Computed values

According to r2SCAN, LiTl2ScF6 (P-3m1) has a net magnetization of 0.00 μ_B/atom.